Computed values

At the r2SCAN+rVV10 level, HF adsorbed on Si(111), with one F on each top Si atom (coverage 0.87 per nm², intact) (remark: an idealized termination) shows a vacuum level shift on adsorption of -0.19 eV.